Calculated properties

At the PBEsol level, L21 Ni$_2$MnSn shows a density of states within about 0.2 eV of the Fermi level of 0.642 states/eV per atom, a mean Fermi velocity of 4.460 10⁵ m/s, a spin polarisation near the Fermi level of -27.18 % and a largest spin moment on one atom of 3.437 μB. Measurements on the (110) surface of Ag (Fm-3m) find a work function of 4.5 eV (single crystal, (110) face). According to PBE, the Ag (110) surface (7.2-Å-thick slab) has a work function of 4.15 eV. At the PBEsol level, the lonsdaleite Si (11$\bar{2}$0) surface (H-passivated thin film, t = 7.7 Å) shows a surface energy relative to the bulk and H2 molecules of 0.196 J/m². At the BLYP level, the GeSi$_3$ (11$\bar{2}$0) surface (space group R3m, #160) (H-passivated thin film, t = 5.9 Å) (remark: doubtful: it includes the strain energy of another functional's geometry) shows a surface energy relative to the bulk and H2 molecules of -0.030 J/m². According to PBEsol, TaNbN$_2$ (space group P$\bar{6}$m2, #187) has a calculated band gap of 0.00 eV. According to PW91, the Ge$_3$Si (11$\bar{2}$0) surface (space group P3m1, #156) (H-passivated thin film, t = 5.9 Å) has an ionization potential of 5.07 eV. According to PBEsol, Rh$_2$CoNiAl$_4$ (space group P4/mmm, #123) has a volume of 12.4 Å³/atom. At the PBEsol level, the (001) facet of stolzite (PbWO$_4$) (9.0-Å-thick slab) shows a mean distance to the nearest neighbour of 1.913 Å, a distance between the film's outermost nuclei of 7.724 Å and a shortest distance between two atoms of 1.756 Å.